DFT results

compound, symmetry, theory, bulk modulus B0 [GPa]
SrLa3Ir8, R3m, r2SCAN, 180
orthorhombic ErIrGe2, #71, r2SCAN, 138
hexagonal Zr6RhP2, #189, r2SCAN, 137
rhombohedral ScInS2, #166, r2SCAN, 53